Task: estimate the r2SCAN+rVV10 result for Na3PaPu2Te6 (C2/m, #12).
Answer: electrons per atom (filled shells, Te 5s) 1.6, band centre from the Fermi level (filled shells, Te 5s) -11.39 eV, electrons per atom (filled shells, Te 5p) 4.6 and band centre from the Fermi level (filled shells, Te 5p) -2.99 eV

Q: What does r2SCAN+rVV10 give for C8H16Ag2N8Pt (P-1, #2)?
A: The electrons per atom (filled shells, Ag 4d) is 9.7, the band centre from the valence band top (filled shells, Ag 4d) is -3.56 eV, the electrons per atom (filled shells, Pt 5d) is 8.5, the band centre from the valence band top (filled shells, Pt 5d) is -2.45 eV, the electrons per atom (filled shells, C 2p) is 2.7 and the band centre from the valence band top (filled shells, C 2p) is -5.34 eV.

Q: What does r2SCAN+rVV10 give for CaYAgTe3 (C2/m, #12)?
A: The electrons per atom (filled shells, Ag 4d) is 9.9, the band centre from the valence band top (filled shells, Ag 4d) is -4.34 eV, the electrons per atom (filled shells, Y 4d) is 1.9, the electrons per atom (filled shells, Te 5s) is 1.8, the band centre from the valence band top (filled shells, Te 5s) is -11.03 eV and the electrons per atom (filled shells, Te 5p) is 4.9.

Task: estimate the r2SCAN meta-GGA result for V6NS2 (C2/m, #12).
Answer: electrons per atom (filled shells, V 3d) 3.9, band centre from the Fermi level (filled shells, V 3d) -2.23 eV, electrons per atom (filled shells, N 2p) 4.1, band centre from the Fermi level (filled shells, N 2p) -6.19 eV, electrons per atom (filled shells, S 3p) 4.5 and band centre from the Fermi level (filled shells, S 3p) -6.89 eV

Task: estimate the r2SCAN+rVV10 result for Cs2AuI6Br (I4/mmm).
Answer: electrons per atom (filled shells, Br 4p) 5.1 and band centre from the valence band top (filled shells, Br 4p) -2.86 eV

Q: What does r2SCAN meta-GGA give for La2Ni2Ru (C2/c)?
A: The electrons per atom (filled shells, Ru 4d) is 7.4 and the band centre from the Fermi level (filled shells, Ru 4d) is -2.04 eV.

Q: What does r2SCAN meta-GGA give for TlAgNpS3 (Cmcm, #63)?
A: The electrons per atom (filled shells, Tl 6s) is 1.9, the band centre from the valence band top (filled shells, Tl 6s) is -4.39 eV, the electrons per atom (filled shells, Tl 6p) is 0.9, the electrons per atom (filled shells, Ag 4d) is 9.7, the band centre from the valence band top (filled shells, Ag 4d) is -3.88 eV and the electrons per atom (filled shells, Np 6d) is 2.3.

Task: estimate the r2SCAN meta-GGA result for Hf4AlSnC2 (P-6m2).
Answer: electrons per atom (filled shells, Hf 5d) 3.0, band centre from the Fermi level (filled shells, Hf 5d) -2.99 eV, electrons per atom (filled shells, Al 3p) 2.2, band centre from the Fermi level (filled shells, Al 3p) -2.31 eV, electrons per atom (filled shells, Sn 5s) 1.4 and band centre from the Fermi level (filled shells, Sn 5s) -7.88 eV

Task: estimate the r2SCAN meta-GGA result for TaNbSb4 (Cm, #8).
Answer: electrons per atom (filled shells, Sb 5p) 3.3 and band centre from the Fermi level (filled shells, Sb 5p) -3.30 eV

Q: What does r2SCAN meta-GGA give for Hf4AgIn5 (P4/mmm, #123)?
A: The electrons per atom (filled shells, Hf 5d) is 3.1, the band centre from the Fermi level (filled shells, Hf 5d) is -1.85 eV, the electrons per atom (filled shells, Ag 4d) is 9.8, the band centre from the Fermi level (filled shells, Ag 4d) is -5.54 eV, the electrons per atom (filled shells, In 5s) is 1.0 and the band centre from the Fermi level (filled shells, In 5s) is -6.43 eV.

Task: estimate the r2SCAN meta-GGA result for La2YRh4Ga3 (P-4m2, #115).
Answer: electrons per atom (filled shells, Rh 4d) 8.4, band centre from the Fermi level (filled shells, Rh 4d) -2.45 eV, electrons per atom (filled shells, Ga 4s) 1.2, band centre from the Fermi level (filled shells, Ga 4s) -6.83 eV, electrons per atom (filled shells, Ga 4p) 2.1 and band centre from the Fermi level (filled shells, Ga 4p) -2.66 eV

Task: estimate the r2SCAN+U result for Ra2CeNbO6 (C2/m).
Answer: electrons per atom (filled shells, O 2p) 4.9 and band centre from the valence band top (filled shells, O 2p) -4.45 eV

Q: What does r2SCAN meta-GGA give for Y6Rh2Bi (Immm, #71)?
A: The electrons per atom (filled shells, Bi 6p) is 3.7 and the band centre from the Fermi level (filled shells, Bi 6p) is -3.28 eV.

Task: estimate the r2SCAN meta-GGA result for BaLaCo4P4 (P4/mmm, #123).
Answer: electrons per atom (filled shells, Ba 5p) 6.0, band centre from the Fermi level (filled shells, Ba 5p) -13.86 eV, electrons per atom (filled shells, La 5d) 2.2, electrons per atom (filled shells, La 4f) 0.2, band centre from the Fermi level (filled shells, La 4f) -2.01 eV and electrons per atom (filled shells, Co 3d) 8.0

Q: What does r2SCAN meta-GGA give for TlInCr2O8·2H2O (C2/m, #12)?
A: The electrons per atom (filled shells, In 5p) is 0.7, the band centre from the valence band top (filled shells, In 5p) is -4.56 eV, the electrons per atom (filled shells, Cr 3d) is 3.9, the band centre from the valence band top (filled shells, Cr 3d) is -4.03 eV, the electrons per atom (filled shells, O 2p) is 4.7 and the band centre from the valence band top (filled shells, O 2p) is -2.78 eV.

Q: What does r2SCAN+U give for Yb2Co3O8 (C2, #5)?
A: The electrons per atom (filled shells, Yb 5d) is 1.1, the band centre from the valence band top (filled shells, Yb 5d) is -3.70 eV, the electrons per atom (filled shells, Yb 4f) is 13, the band centre from the valence band top (filled shells, Yb 4f) is -1.66 eV, the electrons per atom (filled shells, Co 3d) is 7.1 and the band centre from the valence band top (filled shells, Co 3d) is -2.63 eV.

Task: estimate the r2SCAN meta-GGA result for Mg3Sc2TaN6 (C2/m).
Answer: electrons per atom (filled shells, Sc 3d) 1.4, band centre from the Fermi level (filled shells, Sc 3d) -2.28 eV, electrons per atom (filled shells, Ta 5d) 2.7, band centre from the Fermi level (filled shells, Ta 5d) -3.31 eV, electrons per atom (filled shells, N 2p) 4.5 and band centre from the Fermi level (filled shells, N 2p) -2.06 eV

Task: estimate the r2SCAN meta-GGA result for Y5HfRh6 (Immm, #71).
Answer: electrons per atom (filled shells, Y 4d) 2.0, band centre from the Fermi level (filled shells, Y 4d) -2.68 eV, electrons per atom (filled shells, Hf 5d) 2.7, band centre from the Fermi level (filled shells, Hf 5d) -2.92 eV, electrons per atom (filled shells, Rh 4d) 8.4 and band centre from the Fermi level (filled shells, Rh 4d) -2.67 eV

Task: estimate the r2SCAN meta-GGA result for PdGeRuO6 (P4_2nm, #102).
Answer: electrons per atom (filled shells, Pd 4d) 7.9, band centre from the valence band top (filled shells, Pd 4d) -4.40 eV, electrons per atom (filled shells, Ge 4s) 0.6, band centre from the valence band top (filled shells, Ge 4s) -8.81 eV, electrons per atom (filled shells, Ge 4p) 0.9 and band centre from the valence band top (filled shells, Ge 4p) -6.14 eV

Q: What does r2SCAN meta-GGA give for Mg7In12Sn (R-3, #148)?
A: The electrons per atom (filled shells, Sn 5p) is 3.2 and the band centre from the Fermi level (filled shells, Sn 5p) is -2.92 eV.

Task: estimate the r2SCAN meta-GGA result for La3InS6 (P2_12_12, #18).
Answer: electrons per atom (filled shells, S 3p) 4.7 and band centre from the valence band top (filled shells, S 3p) -1.93 eV

Task: estimate the r2SCAN meta-GGA result for SrRh6Sn6 (Immm, #71).
Answer: electrons per atom (filled shells, Rh 4d) 8.4, band centre from the Fermi level (filled shells, Rh 4d) -2.46 eV, electrons per atom (filled shells, Sn 5s) 1.4, band centre from the Fermi level (filled shells, Sn 5s) -7.78 eV, electrons per atom (filled shells, Sn 5p) 2.6 and band centre from the Fermi level (filled shells, Sn 5p) -3.48 eV

Task: estimate the r2SCAN meta-GGA result for Ni2ZnGa2 (P-3m1, #164).
Answer: electrons per atom (filled shells, Ni 3d) 8.9, band centre from the Fermi level (filled shells, Ni 3d) -1.93 eV, electrons per atom (filled shells, Zn 3d) 9.9, band centre from the Fermi level (filled shells, Zn 3d) -7.33 eV, electrons per atom (filled shells, Ga 4s) 1.2 and band centre from the Fermi level (filled shells, Ga 4s) -6.90 eV

Q: What does r2SCAN meta-GGA give for MnAuSb2 (Pm, #6)?
A: The electrons per atom (filled shells, Mn 3d) is 5.5, the band centre from the Fermi level (filled shells, Mn 3d) is -3.45 eV, the electrons per atom (filled shells, Au 5d) is 9.6, the band centre from the Fermi level (filled shells, Au 5d) is -5.12 eV, the electrons per atom (filled shells, Sb 5s) is 1.8 and the band centre from the Fermi level (filled shells, Sb 5s) is -9.35 eV.